Crystal & Space group & System & Theory & Remark & Result \\
\hline
Al1 Y1 & Cmcm & - & HSE06 hybrid DFT & - & electronic DOS in a window of about ±0.2 eV centered on the Fermi energy 0.895 states/eV per atom; mean carrier speed at the Fermi energy 3.388 10⁵ m/s \\
La2 Ni1 S1 & Cmcm & (001) surface plane, 4.1 Å film & DFT (PBEsol) & doubtful & electronic DOS in a window of about ±0.2 eV centered on the Fermi energy 0.899 states/eV per atom \\
Co1 Ga1 Ru1 Ta1 & F$\bar{4}$3m & (110) surface plane, 4.3 Å film & HSE06 hybrid DFT & - & electronic DOS in a window of about ±0.2 eV centered on the Fermi energy 0.298 states/eV per atom; degree of spin polarisation around E$_F$ -23.49 %; largest on-site spin moment 1.542 Bohr magnetons \\
Ti4Pt5Zn & P4/mmm & - & DFT (PBEsol) & - & electronic DOS in a window of about ±0.2 eV centered on the Fermi energy 0.866 states/eV per atom; G$_H$ 92.04 GPa; Young's modulus (Voigt–Reuss–Hill average) 241.6 GPa; second-order elastic constant C$_{11}$ 352.8 GPa; second-order elastic constant C$_{12}$ 124.3 GPa; second-order elastic constant C$_{13}$ 162.3 GPa \\
Ba1 Cu1 Mn1 Se3 & Cmcm & (110) surface plane, 11.4 Å film & DFT (PBEsol) & - & electronic DOS in a window of about ±0.2 eV centered on the Fermi energy 0.310 states/eV per atom; degree of spin polarisation around E$_F$ 96.69 %; largest on-site spin moment 3.998 Bohr magnetons \\
Rh2Ga5 & C2/c & (001) surface, 3.6 Å film & HSE06 hybrid DFT & - & electronic DOS in a window of about ±0.2 eV centered on the Fermi energy 0.579 states/eV per atom \\
Pd1 Pt2 Ti2 & P4/mbm & (100) surface plane, 14.6 Å film & r2SCAN+SOC & - & electronic DOS in a window of about ±0.2 eV centered on the Fermi energy 0.800 states/eV per atom \\
Sn1 Ti2 & - & (10$\bar{1}$0) slab, about 8 Å thick, with Pb for the outermost Sn & LDA (VWN) & - & electronic DOS in a window of about ±0.2 eV centered on the Fermi energy 1.214 states/eV per atom \\
Mo2 Ta1 Ti1 & P4mm & - & r2SCAN meta-GGA & - & electronic DOS in a window of about ±0.2 eV centered on the Fermi energy 1.021 states/eV per atom; mean carrier speed at the Fermi energy 4.363 10⁵ m/s \\
Ge1 Ir1 Zn2 & - & (0001) slab, about 8 Å thick (on the ordered crystal's own axes), with Cu for the outermost Zn & r2SCAN meta-GGA & - & electronic DOS in a window of about ±0.2 eV centered on the Fermi energy 0.458 states/eV per atom \\
Mg1 Ni1 O3 & Pnma & (001) surface plane, 7.3 Å film & DFT (PBEsol) & - & electronic DOS in a window of about ±0.2 eV centered on the Fermi energy 0.586 states/eV per atom \\
Al1 Cu4 Zn1 & C2/m & (010) surface plane, 3.5 Å film & DFT-LDA & doubtful & electronic DOS in a window of about ±0.2 eV centered on the Fermi energy 0.505 states/eV per atom \\
CaPt3P & I4mm & (100) surface, 6.0 Å film & r2SCAN+SOC & doubtful & electronic DOS in a window of about ±0.2 eV centered on the Fermi energy 0.411 states/eV per atom \\
Cu5 In1 & Cmmm & (100) surface plane, 7.6 Å film & r2SCAN meta-GGA & doubtful & electronic DOS in a window of about ±0.2 eV centered on the Fermi energy 0.330 states/eV per atom \\
Hf2 Nb1 Te6 & C2/m & freestanding sheet, 1 layer & r2SCAN+D3(BJ) & - & electronic DOS in a window of about ±0.2 eV centered on the Fermi energy 0.465 states/eV per atom \\
Pt3O4 & Pm-3n & (111) surface, 6.4 Å film & r2SCAN meta-GGA & - & electronic DOS in a window of about ±0.2 eV centered on the Fermi energy 0.786 states/eV per atom \\
Hf1 N4 Ti1 Zr2 & P$\bar{6}$m2 & (11$\bar{2}$0) surface plane, 4.6 Å film & EV93 & - & electronic DOS in a window of about ±0.2 eV centered on the Fermi energy 0.651 states/eV per atom \\
Ir3 Sc4 & R$\bar{3}$m & (0001) surface plane, 21.9 Å film & mBEEF & - & electronic DOS in a window of about ±0.2 eV centered on the Fermi energy 0.585 states/eV per atom \\
Sc2PdAg & Fm-3m & (110) surface, 9.4 Å film & HSE06 hybrid DFT & - & electronic DOS in a window of about ±0.2 eV centered on the Fermi energy 0.664 states/eV per atom \\
Al6 Cu1 & I4/mmm & (001) surface plane, 13.4 Å film & r2SCAN meta-GGA & doubtful: the k-mesh, or the interpolation on it, may be too coarse & electronic DOS in a window of about ±0.2 eV centered on the Fermi energy 0.455 states/eV per atom \\
Ga3 Ni2 Ru1 & P4/mmm & (110) surface plane, 8.5 Å film & HSE06 hybrid DFT & - & electronic DOS in a window of about ±0.2 eV centered on the Fermi energy 0.281 states/eV per atom \\
Cu8 Ni1 & I4/mmm & (001) surface plane, 5.3 Å film & DFT (PBEsol) & doubtful & electronic DOS in a window of about ±0.2 eV centered on the Fermi energy 0.431 states/eV per atom \\
Hf2Nb2Zn & I4/mmm & (101) surface, 9.8 Å film & DFT (PBEsol) & - & electronic DOS in a window of about ±0.2 eV centered on the Fermi energy 1.252 states/eV per atom \\
Ga3 Mn1 Ni2 & P4/mmm & (101) surface plane, 10.5 Å film & DFT (PBEsol) & - & electronic DOS in a window of about ±0.2 eV centered on the Fermi energy 0.538 states/eV per atom; degree of spin polarisation around E$_F$ -5.40 %; largest on-site spin moment 2.395 Bohr magnetons \\